Simulation summary

CaO<sub>6</sub>SnSrTi (Pmmm)
functional: DFT (LDA)
remark: doubtful: it includes the strain energy of another functional's geometry
excess enthalpy over a mechanical mixture of P4/mmm Sr<sub>2</sub>TiSnO<sub>6</sub> and P4/mmm Ca<sub>2</sub>TiSnO<sub>6</sub>: 0.914 meV/atom